| crystal | system | functional | remark | ⁶⁷Zn Fermi contact parameter a [MHz] | ⁶⁷Zn anisotropic hyperfine constant b (A∥ = a + 2b) [MHz] |
|---|---|---|---|---|---|
| zinc oxide (ZnO) | v_Zn-Ga_Zn pair, charge 0, spin 1/2, about C1 symmetry, nucleus: Zn with 4 O at 1.93 to 2.00 Å, 2.0 Å from the atom with the most spin | r2SCAN on HSE06 geometries | the isotropic part lacks core polarization | -18.6 | -2.07 |